{"formula": "Pd9InSn2", "sg": "P-3m1", "xc": "rev-vdW-DF2", "remark": "doubtful: it includes the strain energy of another functional's geometry", "mixing energy relative to Pd3Sn and Pd3In in the Pm-3m structure [meV per atom]": 2.188}